Simulation summary

1. SrPtBi2 [No. 65]: HSE06 average DOS within approximately ±0.2 eV of the Fermi level 0.159 states/eV per atom, arithmetic mean of the Voigt and Reuss shear moduli 18.15 GPa, modulus of elasticity (Hill average) 48.71 GPa, polycrystalline Poisson's ratio ν (Hill average) 0.342, vL (polycrystal) 2.774 km/s, transverse acoustic velocity vT in polycrystalline form 1.359 km/s
2. TiPtNiZn [No. 119], -2.25% uniaxial strain parallel to [100]: HSE06 (remark: doubtful: the average over energy may be far from the value at the Fermi level itself, and can even change the other way) average DOS within approximately ±0.2 eV of the Fermi level 0.116 states/eV per atom
3. η-AuSn4 [No. 68], ε = +1.6% along [100], all other strain components zero: r2SCAN+SOC average DOS within approximately ±0.2 eV of the Fermi level 0.422 states/eV per atom, uniaxial stress σ (positive in tension) 1.390 GPa
4. ordered Hf0.75Zr0.25C [No. 47], constrained to the Hf3TaC4 lattice: HSE06 average DOS within approximately ±0.2 eV of the Fermi level 0.089 states/eV per atom
5. CoAuSn4 [P4/mmm]: PBEsol average DOS within approximately ±0.2 eV of the Fermi level 0.497 states/eV per atom, arithmetic mean of the Voigt and Reuss shear moduli 24.44 GPa, modulus of elasticity (Hill average) 67.18 GPa, elastic stiffness c11 120.7 GPa, elastic stiffness c12 74.27 GPa, elastic stiffness c13 70.57 GPa
6. IrPt [No. 166]: HSE06 average DOS within approximately ±0.2 eV of the Fermi level 0.956 states/eV per atom, average band velocity magnitude at EF 6.336 10⁵ m/s
7. Ba2Ga3Si [No. 187]: HISS+SOC average DOS within approximately ±0.2 eV of the Fermi level 0.415 states/eV per atom
8. Ga4N3As [P3m1]: HSE12 average DOS within approximately ±0.2 eV of the Fermi level 0.043 states/eV per atom
9. hcp Ag [P63/mmc], +0.75% shear strain between [11-20] and [0001]: mBEEF average DOS within approximately ±0.2 eV of the Fermi level 0.270 states/eV per atom, average band velocity magnitude at EF 14.12 10⁵ m/s, E_strain 0.035 meV/atom, shearing stress 0.119 GPa
10. Cu2Zn3 [No. 166]: r2SCAN average DOS within approximately ±0.2 eV of the Fermi level 0.199 states/eV per atom
11. Ca2AuAl7 [P4mm]: r2SCAN+SOC average DOS within approximately ±0.2 eV of the Fermi level 0.223 states/eV per atom
12. MgZr3 [No. 187]: r2SCAN average DOS within approximately ±0.2 eV of the Fermi level 0.805 states/eV per atom, average band velocity magnitude at EF 3.375 10⁵ m/s, intraband plasma frequency ωp (isotropic average) 3.599 eV, in-plane Drude plasma frequency 3.921 eV, ωp ∥ c 2.849 eV, directionally averaged resistivity–mean free path product 16.18 10⁻¹⁶ Ω m²
13. CuSn2Sb [R3m]: HSE06 average DOS within approximately ±0.2 eV of the Fermi level 0.427 states/eV per atom
14. Mn2Fe2PdNi [No. 10]: PBEsol+SOC average DOS within approximately ±0.2 eV of the Fermi level 0.997 states/eV per atom, largest atomic spin magnetic moment 3.300 μ_B, largest single-atom μ_orb (magnitude) 0.054 μ_B
15. ordered Sn0.25Ge0.75 [No. 160], ε_biax = +0.5% in the (0001) plane: optB88-vdW average DOS within approximately ±0.2 eV of the Fermi level 0.072 states/eV per atom
16. MnFe2Co [No. 166]: optB88-vdW average DOS within approximately ±0.2 eV of the Fermi level 1.344 states/eV per atom, average band velocity magnitude at EF 2.244 10⁵ m/s, spin polarisation near the Fermi level -3.02 %, largest atomic spin magnetic moment 2.631 μ_B
17. Rh4IrAl5 [No. 123]: r2SCAN average DOS within approximately ±0.2 eV of the Fermi level 0.222 states/eV per atom
18. MnPd2Pb [No. 225], biaxially strained by +2.4% in the (001) plane, cell otherwise fixed: TM average DOS within approximately ±0.2 eV of the Fermi level 0.497 states/eV per atom, average band velocity magnitude at EF 6.318 10⁵ m/s, spin polarisation near the Fermi level -1.99 %, largest atomic spin magnetic moment 4.065 μ_B, E_strain 14.36 meV/atom, ⟨σ∥⟩ (tension positive) 5.499 GPa
19. CoGeN2 [No. 194]: vdW-DF2 average DOS within approximately ±0.2 eV of the Fermi level 0.793 states/eV per atom, arithmetic mean of the Voigt and Reuss shear moduli 74.47 GPa, modulus of elasticity (Hill average) 190.4 GPa, elastic stiffness c11 209.8 GPa, elastic stiffness c12 98.26 GPa, elastic stiffness c13 85.35 GPa
20. Au3AgCu2 [P4/mmm], on the lattice of Pd3AgCu2: HISS+SOC average DOS within approximately ±0.2 eV of the Fermi level 0.221 states/eV per atom
21. TaVWSi6 [No. 42]: rSCAN average DOS within approximately ±0.2 eV of the Fermi level 0.287 states/eV per atom
22. Ti4PtCu [No. 123]: r2SCAN average DOS within approximately ±0.2 eV of the Fermi level 0.660 states/eV per atom
23. Sc3Pt2Mg [No. 123]: vdW-DF-C09 average DOS within approximately ±0.2 eV of the Fermi level 0.702 states/eV per atom
24. Sr2Cr2OSe2F2 [No. 139], under 12 GPa pressure: r2SCAN average DOS within approximately ±0.2 eV of the Fermi level 0.216 states/eV per atom, spin polarisation near the Fermi level 84.16 %, largest atomic spin magnetic moment 3.236 μ_B
25. Ni5Si [No. 65]: HSE06 average DOS within approximately ±0.2 eV of the Fermi level 0.271 states/eV per atom, spin polarisation near the Fermi level 9.36 %, largest atomic spin magnetic moment 0.839 μ_B
26. Y3Mg [No. 221], constrained to the Y3Al lattice: LDA average DOS within approximately ±0.2 eV of the Fermi level 1.369 states/eV per atom, average band velocity magnitude at EF 2.562 10⁵ m/s
27. ordered LaP0.25As0.25Sb0.5 [No. 10], +1% uniaxial strain parallel to [001]: r2SCAN+D3(BJ)-ATM+SOC average DOS within approximately ±0.2 eV of the Fermi level 0.084 states/eV per atom
28. MnAu4 [I4/m]: BEEF-vdW average DOS within approximately ±0.2 eV of the Fermi level 0.339 states/eV per atom, spin polarisation near the Fermi level -14.95 %, largest atomic spin magnetic moment 4.097 μ_B; vs observed: ordered moment = 4.15 μB (for Mn)
29. WSi3C4 [Amm2]: TM average DOS within approximately ±0.2 eV of the Fermi level 0.385 states/eV per atom
30. NbWS4 [No. 10]: rVV10 average DOS within approximately ±0.2 eV of the Fermi level 0.555 states/eV per atom, arithmetic mean of the Voigt and Reuss shear moduli 25.38 GPa, modulus of elasticity (Hill average) 64.85 GPa, polycrystalline Poisson's ratio ν (Hill average) 0.278
31. Mg2TiZn6 [No. 191]: LDA average DOS within approximately ±0.2 eV of the Fermi level 0.496 states/eV per atom
32. EuMnCoP2 [No. 119]: MS-B86bl average DOS within approximately ±0.2 eV of the Fermi level 0.734 states/eV per atom, spin polarisation near the Fermi level 46.36 %, largest atomic spin magnetic moment 6.478 μ_B